DFT results

## Ba2SrAl3Si3H3 in R3, No. 146
PBEsol results
bulk modulus K: 54 GPa